{"formula": "bare TiN(100) slab", "case": "MoCl5 adsorbed on a full inhibitor layer of ethanethiol (bound by EtSH → C2H5S* + ½ H2; 5.0 per nm²), in-plane cell area 1.78 nm², pressure of the gas 10 Pa", "xc": "transition-state theory on rev-vdW-DF2//r2SCAN+rVV10", "remark": "not checked against measurements; its electronic state is in doubt; the adsorbed precursor is ionized, so this holds only at about one per cell; with estimated vibrations", "lg θeq for molecular adsorption at 400 °C, with no reactions considered": -8.1}
{"formula": "clean Mo(110) surface", "case": "MoCl5 adsorbed on a full inhibitor layer of benzoic acid (bound by PhCOOH → C7H5O2* + ½ H2; 2.0 per nm²), in-plane cell area 1.54 nm², pressure of the gas 10 Pa", "xc": "transition-state theory on r2SCAN+rVV10", "remark": "not checked against measurements; with estimated vibrations", "lg θeq for molecular adsorption at 400 °C, with no reactions considered": 0.0}